With r²SCAN+SOC, we obtain for a substitutional P impurity at the N site (next to 4 Al) in trigonal Al₂MoN₄W (#156) (1 out of 16) a substitution energy E_sub of 5.2 eV.
Calculations on Al substituting for Sn in Cs2SrSn2S4 (C2/m) (1 in 6) with PBEsol+D3(BJ) (remark: doubtful: it includes the strain energy of another functional's geometry) yield a substitution energy E_sub of -0.5 eV.